Simulation summary

Co3Pt (space group Pmma), (001) surface plane, slab: large / RPBE / ΔE_O (RPBE) 1.05 eV